Calculated properties

When Cs2PbCl2At2 (space group I4/mmm) is calculated with DD-RSH-CAM, the calculated largest energy gap near the Fermi level is 4.059 eV and the calculated gap between the highest occupied and lowest unoccupied levels is 4.059 eV.
When Ag3AuCu2Ga4 (space group Amm2) is calculated with DFT-LDA (remark: doubtful: it includes the strain energy of another functional's geometry), the ΔH_mix relative to Ag2CuGa2 (I4mm) and Au2CuGa2 (I4mm) is -12.35 meV/atom.
When the Rh(Fe) defect (next to 4 Fe and 4 Ge) in inverse Heusler Fe2CoGe (site fraction 1/16) is calculated with DFT (PBEsol), the substitution energy is -0.21 eV.
We ran OFR2 on InAlPSb (space group R3m, #160) (remark: doubtful: it includes the strain energy of another functional's geometry) and found that its ΔEf is -0.23 eV atom⁻¹.
We ran r2SCAN+D3(BJ) on Ta4W8PS19Se4 (space group P1, #1) and found that its electronic DOS in a window of about ±0.4 eV centered on the Fermi energy is 0.383 states/eV per atom.
We ran DFT (r2SCAN) on Se substituting for V in MgV2O6 (space group C2/m) (1 in 6) and found that its calculated largest energy gap near the Fermi level is 1.274 eV and its calculated gap between the highest occupied and lowest unoccupied levels is 0.753 eV.
When the Al(Si) defect in ordered FeGe0.5Si0.5 (space group P4/mmm, #123) (site fraction 1/8) is calculated with DFT (r2SCAN), the cell length a is 2.795 Å, the c-axis lattice parameter is 5.605 Å, the average bond length at the dopant site (8 nearest neighbors) is 2.439 Å and the relative variation of the volume per atom is 0.445 %.
When the La(Sr) defect in melilite-type Sr2CuSi2O7 (site fraction 1/8) is calculated with DFT (r2SCAN), the net spin magnetic moment per cell is 3 μB and the maximum local spin moment is 0.594 μB.
We ran MACE-MPA-0 (machine-learned potential) on the Cd(Fe) defect in D019 Fe3Sn (space group P6_3/mmc, #194) (site fraction 1/18) and found that its substitution energy is 0.94 eV.
We ran DFT (r2SCAN) on a (100) film of K2PdS2 (~9 Å thick, outermost K replaced by Rb) and found that its electronic DOS in a window of about ±0.2 eV centered on the Fermi energy is 0.196 states/eV per atom.
When the (010) surface of BiSb3Te6 (space group P21/m) (6.4 Å film) is calculated with DFT (r2SCAN), the valence band maximum below the vacuum level is 4.43 eV.
We ran DFT-LDA on a Mg2CdZnO4(11-20) slab (space group P3m1, #156) (6.7 Å thick layer) and found that its calculated smallest direct gap is 1.510 eV.
We ran HISS on the Mn(Ti) defect in TiNb2Al2 (space group P4/mbm, #127) (site fraction 1/6) (remark: doubtful) and found that its net spin magnetic moment per cell is 2.505 μB.
We ran rev-vdW-DF2 on Lu2SnCl2 (space group P-3m1, #164) and found that its volume per atom is 26.5 A^3/atom.
We ran optB88-vdW on the In(Sn) defect in orthorhombic perovskite SrSnO3 (space group Pnma, #62) (25% In doping) (remark: doubtful: the moment doesn't fit the electron count, so bands are partly filled on this k-mesh) and found that its net spin magnetic moment per cell is 0.789 μB and its maximum local spin moment is 0.080 μB.
We ran r2SCAN+SOC on the N(C) defect in Zr4RuAlC2 (space group P-6m2, #187) (site fraction 1/8) and found that its substitution energy is -1.95 eV.